Q: What does r2SCAN+rVV10//rev-vdW-DF2 give for the reaction HCOOH* → HCO* + OH* on Ru(0001) precovered with 1.3 PhEt per nm² (1.59 nm² cell, PhEt: ethylbenzene) (remark: the same calculation in rev-vdW-DF2 missed its lab check on clean surfaces' barriers; any barrier to entering the layer is left out)?
A: The energy of the transition state relative to the gas-phase reactant is -0.76 eV.